Calculated properties

the reaction AlH2(acac)* → AlH(acac)* + H* on Al/Ir-terminated IrAl(110) (acac: acetylacetonate) was studied in RPBE//rev-vdW-DF2 (remark: a bond is so stretched that an adsorbate may be little more than its pieces), where its transition-state energy relative to the adsorbed reactant equals 0.18 eV.
a proton bound to oxygen at the 180-degree domain wall on (100) in polar orthorhombic (Pca21) ZrO2 (with the tetragonal pattern reversed and the polar layers in register, charge +1, defect at (0.25, 0.75, 0.25) of the non-polar parent's cell, 3-fold O site, one defect per 51 Å² of wall, wall moving with oxygen crossing the cation plane) was studied in r2SCAN+rVV10 (remark: not checked against measurements; uncorrected for its images' field, which can attract the wall), where its energy barrier for the DW to step through the point defect, easy direction of motion equals 0.000 eV, its activation energy of the single wall step that crosses the defect, taken in the harder direction equals 0.175 eV, its overall migration barrier of the domain wall past the defect in the easier direction equals 0.392 eV and its overall activation energy for the domain wall to cross the defect, harder direction equals 0.399 eV.
Within LAK on r2SCAN geometries, an O atom (bonded to 1 In, 1 Ga and 1 Zn; 3.50 Å from the defect) at interstitial H (charge +1; as a hydroxyl; nearest metals Zn at 2.4 Å, Ga at 2.5 Å, In at 2.6 Å, In at 2.7 Å and In at 2.7 Å) in non-crystalline In–Ga–Zn oxide with [In]:[Ga]:[Zn] = 2:1:1 (remark: such values missed their lab check; a learned potential made the glass) is found to have an electric quadrupole coupling constant C_Q of the O-17 nucleus of 2.70 MHz.
The reaction [CH2O]* + Mo(cht)(CO)3 → [CH2O]Mo(cht)(CO)2* + CO (Mo(cht)(CO)3 = tricarbonyl(cycloheptatriene)molybdenum) at a full inhibitor layer of trimethoxy(propyl)silane (bound by Si(nPr)(OMe)3 → SiC5H13O2* + CH2O* + ½ H2; 2.0 per nm²) on clean (110) surface of tungsten (surface cell area 1.48 nm²) was studied in r2SCAN+rVV10 (remark: not checked against measurements; the separated products may be too high), where its ΔE_rxn (separated reactants → separated products) equals 1.33 eV.
A Si substitutional on N (SiN) in θ-TaN in P-6m2 was studied in PBEsol (remark: not checked against measurements), where its lowest eigenvalue of the elastic dipole tensor (positive for lattice expansion) equals 25.7 eV, its middle principal value of the elastic dipole tensor Pij (positive = expands the crystal) equals 25.7 eV and its maximum eigenvalue of the elastic dipole tensor Pij (positive = expansive) equals 28.4 eV.
Within r2SCAN-D4//ωB97X-D3(BJ), the gas-phase ion-pair formation e⁻ + SbF2Br → SbF2⁺ + Br⁻ + e⁻ (remark: not checked against measurements) is found to have a thermochemical reaction threshold ΔE(0 K) of 8.49 eV.
Within PBEsol on r2SCAN+rVV10 geometries, a free-standing (110) film of 10 cation layers cut from zinc blende (F-43m) AlN (indexed on a 4.4 × 4.4 × 4.4 Å cell, 2×2 cell, with 3 H2O taken up on each face per 54 Å² cell) (remark: not checked against measurements) is found to have a 0 K formation energy E_form relative to wurtzite bulk (P63mc) and H2O(g) of -23.8 meV per cation and an energy of the crystal that it was cut from relative to the bulk wurtzite (P63mc) phase of 44.7 meV per cation.
Within ωB97M-V//ωB97X-D3(BJ), gaseous Ni(CH3)Cl (remark: the singlet is spin-contaminated, so the true gap may be twice this) is found to have a singlet–triplet gap (ES − ET) of 41.3 kJ mol⁻¹.
Within PBEsol, rutile TiO2 with 1 Er for Ti and 1 F for O in 8 formula units (lowest arrangement found, stress-free, space group Cm, the ideal rutile cell's axes a ≤ b) (remark: not checked against measurements; undoped rutile TiO2 comes out much too soft; includes local shifts around the defects) is found to have a mean Ti polar displacement along the a axis of 0.007 Å, a b component of the average Ti polar displacement of 0.007 Å, an average Ti polar off-centering along c of 0.007 Å and an ionic polarisation using formal charges of 1.8 μC/cm2.
Experimentally, ZrNi2Al5 (I4/mmm) has a = 4.023 Å (tetragonal). ZrNi2Al5 in I4/mmm was studied in r2SCAN, where its unit cell dimension a equals 3.997 Å and its cell parameter along the c axis equals 14.487 Å.
O diffusion along the Σ9 (114)[1-10] symmetric tilt grain boundary in bcc Mo was studied in r2SCAN (remark: this method missed its lab check), where its energy penalty for substitutional occupancy by O relative to its most stable state there equals 1.05 eV and its ΔE(O_i) relative to the most stable O state there equals 0.00 eV.
Within r2SCAN, an In atom (with a share of the trapped electrons; neighbours O at 2.12, 2.14, 2.27 and 2.38 Å; nearest metal Zn at 2.61 Å; 5.52 Å from the defect) at interstitial H (charge -1; as a hydroxyl; nearest metals In at 2.3 Å, Zn at 2.4 Å, Zn at 2.6 Å, In at 2.7 Å and Zn at 2.7 Å) in amorphous InZnO_x (In/Zn = 1/3) (remark: such values missed their lab check, which had only other elements; a learned potential made the glass; it may ionize in a larger cell; metals trap two of the electrons, and in HSE06 such forms are almost never as stable as charge +1) is found to have a ¹¹⁵In quadrupolar coupling constant C_Q of -216 MHz and an EFG asymmetry parameter η of 0.72.